r²SCAN run on C4Ca3Ir (No. 12) finished: V_zz(Ir) = -63.7 ×10²¹ V/m², quadrupole asymmetry parameter for iridium = 0.14, Ir NQCC (absolute value) = 1257 MHz, maximum iridium nuclear quadrupole resonance (NQR) frequency = 631 MHz
r²SCAN run on C31Zr32 (No. 221) finished: number of electrons outside the atoms per formula unit = 0.11
r²SCAN run on a-Sr0.8Zr0.2O1.2 gate dielectric on GaN (remark: a learned potential made the glass) finished: insulator density = 4.489 g cm⁻³, insulator's high-frequency relative permittivity ε_∞ = 3.406
r²SCAN run on Sc2IrPdIn4 (Amm2), 193Ir Mössbauer spectrum finished: quadrupole splitting ΔE_Q of Ir = 1.16 mm/s, V_zz(Ir) = 7.53 ×10²¹ V/m², quadrupole asymmetry parameter for iridium = 0.00